* Cs2Hg2Br2I3Cl in Pm, -0.8% uniaxial strain along [001]: DFT-r2SCAN strain-induced change in total energy 0.104 meV per atom, axial stress under uniaxial loading (tensile positive) -0.047 GPa
* Na2SeS in No. 186, under biaxial strain of -1.6% in the (10-10) plane: PET-OMat-S (machine-learned potential) strain-induced change in total energy 1.851 meV per atom, mean biaxial stress (tension positive) -0.741 GPa
* In5PAs4 in No. 44, under biaxial strain of +1.5% in the (100) plane: PET-OMat-S (machine-learned potential) strain-induced change in total energy 4.177 meV per atom, mean biaxial stress (tension positive) 1.503 GPa
* Cu2In2Te3S in No. 5, [001] axis strained uniaxially by +0.8%: DFT-r2SCAN strain-induced change in total energy 0.198 meV per atom, axial stress under uniaxial loading (tensile positive) 0.320 GPa
* Rh4NiCu5 in No. 156, under biaxial strain of -0.5% in the (0001) plane: PET-OMat-S (machine-learned potential) strain-induced change in total energy 0.774 meV per atom, mean biaxial stress (tension positive) -1.961 GPa
* TaNbW2Co8 in P3m1, -4.5% uniaxial strain along [1-100]: PET-OMat-S (machine-learned potential) strain-induced change in total energy 26.57 meV per atom, axial stress under uniaxial loading (tensile positive) -15.53 GPa
* Mg2CdGeS4 in No. 8, under biaxial strain of +2% in the (001) plane: rev-vdW-DF2 strain-induced change in total energy 6.444 meV per atom, mean biaxial stress (tension positive) 2.733 GPa
* wolframite-type gallium orthotantalate, under biaxial strain of -2% in the (010) plane: PET-OMAD-S (machine-learned potential) strain-induced change in total energy 9.409 meV per atom, mean biaxial stress (tension positive) -7.150 GPa
* In3Al2Sb3As2 in Cm, +2% biaxial strain in the (001) plane: DFT-PBEsol strain-induced change in total energy 6.169 meV per atom, mean biaxial stress (tension positive) 1.646 GPa
* PbTi3O7 in No. 11, [010] axis strained uniaxially by -3%: DFT-r2SCAN strain-induced change in total energy 8.127 meV per atom, axial stress under uniaxial loading (tensile positive) -6.928 GPa
* beta-plumbic oxide in No. 136, under biaxial strain of +1% in the (110) plane, other dimensions fixed: MACE-MPA-0 (machine-learned potential) strain-induced change in total energy 2.699 meV per atom, mean biaxial stress (tension positive) 2.828 GPa
* A15 V3Au, [110] axis strained uniaxially by +2%: CHGNet 0.3.0 (machine-learned potential) strain-induced change in total energy 0.856 meV per atom, axial stress under uniaxial loading (tensile positive) 1.090 GPa
* BiOF (bismuthyl fluoride) in No. 166, shear strain of +3% between the [1-100] and [0001] directions: rVV10 strain-induced change in total energy 1.613 meV per atom, τ_shear 1.078 GPa
* In3GaTeS3 in No. 6, under biaxial strain of -1% in the (001) plane: DFT-r2SCAN strain-induced change in total energy 0.941 meV per atom, mean biaxial stress (tension positive) -0.507 GPa
* RuAg2O2F4 in No. 12, under biaxial strain of -3% in the (010) plane: DFT-r2SCAN strain-induced change in total energy 2.583 meV per atom, mean biaxial stress (tension positive) -0.678 GPa
* InAl3Sb3As in No. 156, under biaxial strain of -1% in the (11-20) plane: DFT-PBEsol strain-induced change in total energy 1.756 meV per atom, mean biaxial stress (tension positive) -0.993 GPa
* MgAl2O4 (magnesium aluminium oxide) in No. 160, [11-20] axis strained uniaxially by -3.6%: PET-OMat-S (machine-learned potential) strain-induced change in total energy 11.23 meV per atom, axial stress under uniaxial loading (tensile positive) -10.51 GPa
* KLaSn2O6 in No. 123, [100] axis strained uniaxially by -2.4%: MACE-MPA-0 (machine-learned potential) strain-induced change in total energy 6.171 meV per atom, axial stress under uniaxial loading (tensile positive) -6.111 GPa
* SiCl3 in No. 148, shear strain of +1.5% between the [1-100] and [11-20] directions: r2SCAN+D3(BJ) strain-induced change in total energy 0.142 meV per atom, τ_shear 0.102 GPa
* Ga2B2P3Sb in No. 160, under biaxial strain of +4.5% in the (0001) plane, other dimensions fixed: MACE-MPA-0 (machine-learned potential) strain-induced change in total energy 48.39 meV per atom, mean biaxial stress (tension positive) 8.553 GPa
* Nb3W2Mo3 in No. 71, under biaxial strain of -1% in the (001) plane: PET-OMat-S (machine-learned potential) strain-induced change in total energy 3.629 meV per atom, mean biaxial stress (tension positive) -3.525 GPa
* monoclinic Ba2BiTaO6, [010] axis strained uniaxially by -3%: DFT-PBEsol strain-induced change in total energy 7.087 meV per atom, axial stress under uniaxial loading (tensile positive) -4.735 GPa
* Co3Pd5 in P4/mmm, +3% biaxial strain in the (001) plane, other dimensions held: DFT (LDA) strain-induced change in total energy 33.39 meV per atom, mean biaxial stress (tension positive) 12.61 GPa
* Ca6SnSiO2 in No. 123, under biaxial strain of +1.2% in the (110) plane: SevenNet-l3i5 (machine-learned potential) strain-induced change in total energy 2.039 meV per atom, mean biaxial stress (tension positive) 1.203 GPa